bulk diffusion of C in fcc Rh was studied in PBEsol (remark: the same calculation in r2SCAN missed its lab check), where its migration barrier of the interstitial C equals 1.82 eV.